Computed values

Crystal  Space group  Theory  Density of states within about 0.4 eV of the Fermi level [states/eV per atom]  Energy of mixing from TiS2 and NbS2 in the P-3m1 structure [meV/atom]
TiNbS₄  P2/m, #10  rev-vdW-DF2  0.459  1.014